First-principles data

transition-state theory on r²SCAN+rVV10 predicts that tricarbonyl(2,3-dimethylbutadiene)ruthenium adsorbed on a full inhibitor layer of acetylacetone (enol) (bound by Hacac + NH2* → C5H7O2* + NH3; 3.4 per nm²), less one molecule per cell, on amorphous Si3N4 surface with 4.3 NH2 nm⁻² and 4.3 NH nm⁻² (1.16 nm² cell, gas at 10 Pa) (remark: not checked against measurements; one patch of a glass that a learned potential made; the slab has a lower form; with estimated vibrations) has a log₁₀ of the equilibrium fractional surface coverage of the undissociated molecule at 250 °C, reactions excluded of -7.9.

transition-state theory on ωB97M-V//r²SCAN+rVV10 gives tricarbonyl(trimethylenemethane)ruthenium adsorbed on a full inhibitor layer of (dimethylamino)trimethylsilane (bound by SiMe3(NMe2) + H* → SiC3H9* + C2H7N; 2.8 per nm²) on amorphous SiO2 with 4.1 OH/nm² (1.45 nm² cell, gas at 10 Pa) (remark: not checked against measurements; one patch of a glass that a learned potential made; the slab has a lower form; with estimated vibrations) a log₁₀ of the equilibrium fractional surface coverage of the undissociated molecule at 250 °C, reactions excluded of -8.8.

transition-state theory on r²SCAN+rVV10 gives HfI4 adsorbed on a full inhibitor layer of butylphosphonic acid (bound by BuPO3H2 + OH* → PC4H10O3* + H2O; 3.3 per nm²), less one molecule per cell, on amorphous HfO2 with 6.7 OH per nm² (1.19 nm² cell, gas at 10 Pa) (remark: not checked against measurements; one patch of a glass that a learned potential made; with estimated vibrations) a log₁₀ of the equilibrium fractional surface coverage of the undissociated molecule at 250 °C, reactions excluded of -0.1.

transition-state theory on r²SCAN+rVV10 predicts that bis(acetylacetonato)dioxomolybdenum adsorbed on a full inhibitor layer of (dimethylamino)trimethylsilane (bound by SiMe3(NMe2) → SiC5H14N* + ½ H2; 2.0 per nm²), less one molecule per cell, on pristine Mo(110) (1.54 nm² cell, gas at 10 Pa) (remark: not checked against measurements; with estimated vibrations) has a log₁₀ of the equilibrium fractional surface coverage of the undissociated molecule at 250 °C, reactions excluded of 0.0.

transition-state theory on ωB97M-V//r²SCAN+rVV10 gives GeCl4 adsorbed on amorphous Al2O3 with 7.2 OH per nm² (1.11 nm² cell, gas at 10 Pa) (remark: not checked against measurements; includes a surface proton's move; one patch of a glass that a learned potential made; the slab has a lower form) a log₁₀ of the equilibrium fractional surface coverage of the undissociated molecule at 250 °C, reactions excluded of -5.1.

transition-state theory on r²SCAN+rVV10 gives MoF6 adsorbed on a full inhibitor layer of bis(dimethylamino)dimethylsilane (bound by SiMe2(NMe2)2 → SiC4H12N* + C2H6N*; 1.3 per nm²) on pristine W(110) (1.48 nm² cell, gas at 10 Pa) (remark: not checked against measurements; with estimated vibrations) a log₁₀ of the equilibrium fractional surface coverage of the undissociated molecule at 400 °C, reactions excluded of 0.0.

transition-state theory on r²SCAN+rVV10 gives HfCl4 adsorbed on a full inhibitor layer of 1,2,4-triazole (bound by triazole → C2H2N3* + ½ H2; 5.4 per nm²) on pristine Cu(111) (1.48 nm² cell, gas at 10 Pa) (remark: not checked against measurements; with estimated vibrations) a log₁₀ of the equilibrium fractional surface coverage of the undissociated molecule at 250 °C, reactions excluded of 0.0.

transition-state theory on r²SCAN+rVV10 predicts that MoCl5 adsorbed on a full inhibitor layer of aniline (bound by aniline + OH* → C6H6N* + H2O; 3.9 per nm²), less one molecule per cell, on amorphous Ta2O5 with 4.7 OH/nm² (1.27 nm² cell, gas at 10 Pa) (remark: not checked against measurements; one patch of a glass that a learned potential made; the adsorbed precursor is ionized, so this holds only at about one per cell; the slab has a lower form; with estimated vibrations) has a log₁₀ of the equilibrium fractional surface coverage of the undissociated molecule at 400 °C, reactions excluded of -5.4.

transition-state theory on optB88-vdW//r²SCAN+rVV10 gives TiCl4 adsorbed on a full inhibitor layer of aniline (bound by aniline → C6H6N* + ½ H2; 1.9 per nm²), less one molecule per cell, on pristine Ru(0001) (1.57 nm² cell, gas at 10 Pa) (remark: not checked against measurements; with estimated vibrations) a log₁₀ of the equilibrium fractional surface coverage of the undissociated molecule at 250 °C, reactions excluded of 0.0.

transition-state theory on rev-vdW-DF2//r²SCAN+rVV10 gives WF6 adsorbed on a full inhibitor layer of butanethiol (bound by BuSH → C4H9S* + ½ H2; 5.6 per nm²) on bare TiN(100) surface (1.78 nm² cell, gas at 10 Pa) (remark: not checked against measurements; its electronic state is in doubt; the reference layer relaxed to a lower form; with estimated vibrations) a log₁₀ of the equilibrium fractional surface coverage of the undissociated molecule at 400 °C, reactions excluded of -9.4.

transition-state theory on r²SCAN+rVV10 gives H2 adsorbed on bare tetragonal W2N(001), of the β-Mo2N type (1.46 nm² cell, gas at 10 Pa) (remark: not checked against measurements; the adsorbed molecule has a nearly broken bond; the slab has a lower form) a log₁₀ of the equilibrium fractional surface coverage of the undissociated molecule at 250 °C, reactions excluded of -2.9.

transition-state theory on r²SCAN+rVV10 gives tetrakis(dimethylamido)hafnium adsorbed on a full inhibitor layer of (dimethylamino)trimethylsilane (bound by SiMe3(NMe2) + H* → SiC3H9* + C2H7N; 3.4 per nm²), less one molecule per cell, on amorphous InGaZnO4 with 6.9 OH/nm² (1.16 nm² cell, gas at 10 Pa) (remark: not checked against measurements; one patch of a glass that a learned potential made; the slab has a lower form; with estimated vibrations) a log₁₀ of the equilibrium fractional surface coverage of the undissociated molecule at 250 °C, reactions excluded of -8.4.